First-principles data

compound	symmetry	method	volume per atom [Å3/atom]
ZnH(OH)	P3m1	r2SCANh	10.1